Simulation summary

## MnMg$_3$Te$_4$ (P-4m2)
r2SCAN+rVV10 results
shear modulus: 13 GPa
Young's modulus: 35 GPa

## Zr$_6$C$_2$N (P-3m1)
r2SCAN results
shear modulus: 53 GPa
Young's modulus: 141 GPa

## Bi$_2$Se$_3$O$_{10}$ (C2/c)
r2SCAN results
shear modulus: 22 GPa
Young's modulus: 55 GPa

## Hf3BN2 (Immm)
PBEsol results
shear modulus: 177 GPa
Young's modulus: 427 GPa

## Sc$_2$YN$_3$ (P-3m1)
r2SCAN+rVV10 results
shear modulus: 150 GPa
Young's modulus: 360 GPa

## In$_3$Te$_2$Se (I4/mmm)
r2SCAN+rVV10 results
shear modulus: 16 GPa
Young's modulus: 44 GPa

## RuCo$_3$ (Fm-3m)
r2SCAN results
shear modulus: 95 GPa
Young's modulus: 250 GPa

## Cu$_3$SbTe$_4$ (I-42m)
r2SCAN+rVV10 results
shear modulus: 21 GPa
Young's modulus: 56 GPa

## BiF$_3$ (bismuth fluoride) (Pnma)
r2SCAN+rVV10 results
shear modulus: 41 GPa
Young's modulus: 109 GPa

## AgGe$_3$Te$_4$ (Pm)
r2SCAN+rVV10 results
shear modulus: 18 GPa
Young's modulus: 47 GPa

## SrSn3Te4 (P4/mmm)
r2SCAN+rVV10 results
shear modulus: 20 GPa
Young's modulus: 51 GPa

## Gd2NiP2 (P63/mmc)
r2SCAN results
shear modulus: 60 GPa
Young's modulus: 152 GPa

## Tc$_5$Si$_3$ (I4/mcm)
r2SCAN results
shear modulus: 112 GPa
Young's modulus: 297 GPa

## BaMnRuP2 (P4/nmm)
r2SCAN results
shear modulus: 42 GPa
Young's modulus: 107 GPa

## AlAg$_2$Sc (Fm-3m)
r2SCAN results
shear modulus: 33 GPa
Young's modulus: 90 GPa

## Ba3Pt8Tl (R3m)
r2SCAN results
shear modulus: 46 GPa
Young's modulus: 122 GPa

## YAgSb2 (P4/nmm)
r2SCAN results
shear modulus: 33 GPa
Young's modulus: 85 GPa

## HfCoGe2 (Pbam)
r2SCAN results
shear modulus: 89 GPa
Young's modulus: 222 GPa

## GaInAsP (R3m)
r2SCAN+rVV10 results
shear modulus: 39 GPa
Young's modulus: 100 GPa

## B2 AuZn (Pm-3m)
r2SCAN results
shear modulus: 23 GPa
Young's modulus: 65 GPa

## GaTeBr (Pnnm)
r2SCAN+rVV10 results
shear modulus: 14 GPa
Young's modulus: 34 GPa

## GaMnV$_6$ (Pm-3)
r2SCAN results
shear modulus: 97 GPa
Young's modulus: 244 GPa

## HgGa4Sb4Te (Cm)
r2SCAN+rVV10 results
shear modulus: 29 GPa
Young's modulus: 73 GPa

## YCu3V4O12 (Im-3)
r2SCAN results
shear modulus: 114 GPa
Young's modulus: 296 GPa